DFT results

## RhZn7 (Fm-3m), neutral Zn vacancy (next to 2 Rh and 10 Zn), 32-atom cell
DFT-PBEsol results
electronic DOS in a window of about ±0.4 eV centered on the Fermi energy: 0.360 states/eV per atom

## Ga2Si2O7 (C2/m), (110) surface plane, 9.7-Å-thick slab
DFT-PBEsol results
calculated VBM–CBM gap: 2.94 eV

## TiIrPdCu (F-43m), point defect Ni_Ir, 1 of 8 replaced
optPBE-vdW results
electronic DOS in a window of about ±0.4 eV centered on the Fermi energy: 0.457 states/eV per atom

## 1T-hafnium(IV) telluride, point defect Pt_Hf, 1 of 9 replaced
DFT-r2SCAN results
remark: doubtful: it includes the strain energy of another functional's geometry
ΔE_sub: 2.51 eV

## TaW2 (C2/m), (001) surface plane, 12.1-Å-thick slab
vdW-DF-cx results
remark: doubtful: it includes the strain energy of another functional's geometry
γ_surf: 3.97 J/m²

## BaNb6ZnO9 (I212121), two widely spaced dopants
r2SCAN+D3(BJ) results
electronic DOS in a window of about ±0.4 eV centered on the Fermi energy: 0.330 states/eV per atom

## Sr2Rh4ZnSn3 (P-4m2), point defect Al_Sn (5-fold site), with 16.7% aluminum
DFT-r2SCAN results
cell length a: 4.467 Å
cell parameter along the c axis: 10.51 Å
mean dopant-site bond length (CN = 5): 2.477 Å
ΔV/V (per-atom volumes): -2.001 %

## B8 aluminium arsenide, point defect Si_As, 1 of 36 replaced
DFT-PBEsol results
ΔE_sub: 1.25 eV

## Ir2NiO6 (P42/mnm), (001) surface plane, 13.9-Å-thick slab
DFT-r2SCAN results
remark: doubtful
work function φ: 5.65 eV

## L12 AuCu3, point defect Ge_Au, 1 of 8 replaced
PET-MAD-S 1.6 (machine-learned potential) results
ΔE_sub: 0.52 eV

## SrNiH6 (R-3m), (11-20) surface plane, 7.0-Å-thick slab
BEEF-vdW results
ionization potential (IP): 5.77 eV

## pyrite-type palladium dinitride
DFT-HSE06 results
calculated widest band gap in the vicinity of the Fermi level: 0.916 eV
calculated ε(lowest unoccupied) − ε(highest occupied): 0.916 eV

## chalcopyrite cadmium silicon diarsenide
M06-HF results
calculated widest band gap in the vicinity of the Fermi level: 5.641 eV
calculated ε(lowest unoccupied) − ε(highest occupied): 5.641 eV
expt.: band gap 1.6 eV

## GdBiO4 (C2/c)
DFT-HSE06 results
calculated widest band gap in the vicinity of the Fermi level: 2.858 eV
calculated ε(lowest unoccupied) − ε(highest occupied): 2.357 eV
largest on-site spin moment: 6.939 Bohr magnetons

## MgHfAs2 (R-3m), (11-20) surface plane, 7.6-Å-thick slab
MS1 results
CBM depth below vacuum: 4.08 eV

## Ga4Al3As7 (C2), neutral point defect V_Ga (site 1 of 2), 28-site supercell
DFT-PBEsol results
average displacement of first-nearest-neighbor atoms away from the defect site: -0.285 Å
largest host-atom relaxation distance: 0.342 Å